First-principles data

DD-r²SCAN predicts that Fe at an interstitial site in 4H-SiC (μ_tot(q = +1) = 3 μB, μ_tot(q = 0) = 2 μB, q = 0 in a metastable atomic configuration) (remark: such values missed their lab check) has a free-to-bound emission linewidth at 0 K (electron capture in charge state +1) of 0.33 eV and a free-to-bound emission linewidth at 0 K (hole capture in charge state 0) of 0.41 eV.
ωB97M-V/SMD//B3LYP-D4 predicts that the aqueous cleavage of the Si-Si bond of SiH(OSiH3)2-SiH3 (a cluster model of silicon's native oxide) by F⁻ (associative attack at 1 molar etchant, with 3 more water molecules included explicitly) (remark: this method missed its lab check; no saddle was found, so a constrained structure stands in for it) has a Gibbs free energy of TS2 (Si–Si bond cleavage) relative to the separated reactants at 25 °C of 46.2 kJ mol⁻¹.
PBEsol ΔSCF on r²SCAN+rVV10 geometries gives a C atom (in a molecule with no bond to the surface; bonded to 2 H and 2 C) of intact adsorbed EtCOOH on (101)-oriented α-cristobalite SiO₂ with a single-silanol surface concentration of 4.9 × 10¹⁴ cm⁻² (surface coverage 0.61 nm⁻²) (remark: not checked against measurements) a core-level C 1s binding-energy shift (relative to C bonded to 2 H and 2 C in gaseous EtCOOH) of -0.36 eV.
PBE0-D3(BJ)//ωB97X-D3(BJ) predicts that the gas-phase dissociative ionization e⁻ + Zr(OMe)4(OH2) → Zr(OMe)3(OH2)⁺ + OCH3 + 2 e⁻ (remark: not checked against measurements) has an Eth (thermochemical, 0 K) of 9.19 eV.
r²SCAN ΔSCF predicts that a Zn atom (with a share of the trapped electrons; neighbours O at 1.94, 1.99 and 1.99 Å; nearest metal Ga at 2.55 Å; 1.75 Å from the defect) at an O vacancy (charge 0; the missing O was bonded to 1 In, 1 Ga and 2 Zn; nearest metals Ga at 1.6 Å, Zn at 1.8 Å, In at 2.2 Å, Zn at 2.6 Å and Ga at 3.5 Å) in InGaZnO₄ (amorphous, low density, 5.53 g/cm³) (remark: not checked against measurements; a learned potential made the glass) has a Zn 2p core-level binding energy shift relative to the Zn average in the defect-free film of -0.15 eV.
ωB97M-V//ωB97X-D3(BJ) predicts that the gas-phase dissociation Cu(acac)(SMe2)⁺ → Cu(SMe2)⁺ + acac (acac: acetylacetonato) (remark: not checked against measurements; the double hybrid and the other functionals disagree) has a 0 K dissociation energy of 2.99 eV.
rev-vdW-DF2 on r²SCAN+rVV10 geometries predicts that one Cl2 molecule in hybrid organosilica glass (SiCOH) with CH₂ substituted for one in four bridging oxygens (simulation cell Si₃₂C₁₆O₄₈H₃₂) (lowest-energy solute site in one amorphous cell, centred 2.85 Å from the nearest atom of the solute-free host, minimum solute–host separation r(Cl–H) = 2.42 Å) (remark: not checked against measurements; the glass is a bond-switching model; for the intact gas, which may also react with the glass) has a solution energy E_sol (gas-phase reference, negative = bound) of -0.56 eV.
HSE06 on r²SCAN+rVV10 geometries gives a free-standing (110) film of 6 cation layers cut from tetragonal (P42/nmc) HfO2 (indexed on a 3.6 × 3.6 × 5.2 Å cell, with 1 × (O added as a peroxide) on each face per 26 Å² cell) (remark: not checked against measurements) a relative energy of the parent bulk polymorph, referenced to bulk monoclinic P21/c of 154.7 meV per cation.
scalar-relativistic PBE0 gives an isolated pair of neutral Co and Tc atoms (lowest electronic state found, head-on collision, by centre-of-mass energy) (remark: not checked against measurements) a distance of closest approach at 1 eV of 1.722 angstrom, a distance of closest approach at 3 eV of 1.603 angstrom, a distance of closest approach at 10 eV of 1.416 angstrom, a distance of closest approach at 30 eV of 1.227 angstrom, a distance of closest approach at 100 eV of 1.004 angstrom and a distance of closest approach at 300 eV of 0.799 angstrom.
HSE06 on r²SCAN geometries gives a Zn atom (neighbours O at 1.93, 1.98 and 2.10 Å; nearest metal Ga at 2.84 Å; 1.86 Å from the defect) at an O vacancy (charge +1; the missing O was bonded to 2 Ga and 2 Zn; nearest metals Zn at 1.9 Å, Ga at 2.0 Å, Ga at 2.5 Å, Zn at 2.6 Å and Zn at 3.1 Å) in amorphous oxide of Ga and Zn in the atomic ratio 1:1 (remark: a learned potential made the glass; this form is never the stable one in HSE06) a s-projected atomic spin population (PAW sphere) of 0.056 electrons, a l = 1 projected spin population in the atom's PAW augmentation sphere of 0.052 electrons and a l = 2 spin population in the atom's PAW augmentation sphere of 0.007 electrons.
ωB97M-V//ωB97X-D3(BJ) gives the capture of a free electron by vapor-phase Sc(NH₂)₃ with dissociation to Sc(NH₂)₂⁻ + NH₂ (remark: not checked against measurements) an Eth (thermochemical, 0 K) of 3.76 eV.
r²SCAN+rVV10 gives a free-standing (111) film of 5 cation layers cut from monoclinic (P21/c) ZrO2 (with 4 × (O added as a peroxide) on each face per 49 Å² cell) (remark: not checked against measurements) an average bond distance in metal layer 1 counting inward from the surface (mean of top and bottom) of 2.152 angstrom, an average bond distance in metal layer 2 counting inward from the surface (mean of top and bottom) of 2.138 angstrom and an average bond distance in metal layer 3 counting inward from the surface (mean of top and bottom) of 2.140 angstrom.